trigonal MgSn2Br6 (space group P-31m) was studied in LDA, where its Debye temperature from elastic constants equals 170.1 K. orthorhombic In2Ga2P3As (space group Cmm2) was studied in PBE+D3(BJ)-ATM, where its Debye temperature from elastic constants equals 326.0 K. monoclinic InGaTeSe (space group P2/m) was studied in SevenNet-l3i5 (machine-learned potential), where its Debye temperature from elastic constants equals 185.9 K. tetragonal Na2Li4CdCl8 (space group I4/mmm) was studied in SevenNet-0+D3(BJ) (machine-learned potential), where its Debye temperature from elastic constants equals 306.4 K. monoclinic Be2LaScO5 (space group Cc) was studied in SevenNet-l3i5 (machine-learned potential), where its Debye temperature from elastic constants equals 497.5 K. orthorhombic ordered Ga0.2Al0.8As (space group Imm2) was studied in PET-OMat-S+D3(BJ) (machine-learned potential), where its Debye temperature from elastic constants equals 367.2 K. Within r2SCAN+rVV10, tetragonal Ba2ZrPbO6 (space group I4/m) is found to have a Debye temperature from elastic constants of 417.9 K. orthorhombic IrNiSi2 (space group Pmc21) was studied in PBE, where its Debye temperature from elastic constants equals 402.2 K. Within SevenNet-0 (machine-learned potential), rhombohedral NaLiTaNbO6 (space group R3) is found to have a Debye temperature from elastic constants of 434.2 K. monoclinic Ti4CrMoN6 (space group C2/m) was studied in MACE-MPA-0 (machine-learned potential), where its Debye temperature from elastic constants equals 680.4 K. ZrGe2Si3N8 (space group Pm) was studied in PET-MAD-S 1.6 (machine-learned potential), where its Debye temperature from elastic constants equals 404.7 K. Within SevenNet-0 (machine-learned potential), monoclinic FeCo2Pd3 (space group Cm) (remark: doubtful: it relaxed to a cell whose proportions differ from the given one's by over 8%) is found to have a Debye temperature from elastic constants of 281.9 K. tetragonal Ti2Zn5Rh (space group I4/mmm) was studied in PET-OMAD-S (machine-learned potential), where its Debye temperature from elastic constants equals 311.7 K. monoclinic BaNCSI (space group P21/m) was studied in MACE-MPA-0+D3(BJ) (machine-learned potential), where its Debye temperature from elastic constants equals 181.5 K. Within PBE, Mg2CdZnO4 (space group P3m1) is found to have a Debye temperature from elastic constants of 400.1 K. Within PBEsol, tetragonal Sc2AlRu (space group P4/mmm) is found to have a Debye temperature from elastic constants of 440.0 K. Within PBEsol, monoclinic Hf2V2CN3 (space group C2/m) is found to have a Debye temperature from elastic constants of 594.0 K. Within PBEsol, trigonal K3NaSe2O6 (space group P-3) is found to have a Debye temperature from elastic constants of 271.1 K. Within PBE, monoclinic ZnSiO3 (space group C2/m) is found to have a Debye temperature from elastic constants of 525.4 K. Within SevenNet-l3i5 (machine-learned potential), Zn3CdO4 (space group Pm-3m) is found to have a Debye temperature from elastic constants of 418.8 K. Within MACE-MPA-0 (machine-learned potential), In4PAs2Sb (space group Pmm2) is found to have a Debye temperature from elastic constants of 210.3 K. Ga2Te2S (space group Cc) was studied in r2SCAN+rVV10, where its Debye temperature from elastic constants equals 192.9 K. tetragonal ordered Mg0.5Cd0.5O (space group P4/mmm) was studied in r2SCAN, where its Debye temperature from elastic constants equals 519.7 K. cubic BaSrScTaO6 (space group F-43m) was studied in SevenNet-l3i5 (machine-learned potential), where its Debye temperature from elastic constants equals 501.6 K.